Simulation summary

Calculations on the gas-phase reaction BHBr2 → BHBr + Br with PBE0-D3(BJ) yield a B-L bond length in the reactant (L = leaving ligand, bound through Br) of 1.889 Å, a total Wiberg-Mayer bond index to the leaving ligand of 1.30, a compliance-based force constant of the bond that breaks of 299 N/m, an atoms-in-molecules (AIM) charge on the leaving ligand in the reactant of -0.59 e and an electronic dissociation energy to frozen fragments of 448 kJ/mol.